When Ge at the Σ5 (310)[001] symmetric tilt grain boundary in fcc Ir (substituting on the most open Ir site, one solute atom per 0.94 nm²) is calculated with DFT-r2SCAN (remark: this method missed its lab check), the E_seg relative to a substitutional site in bulk Ir (negative if bound) is -0.58 eV.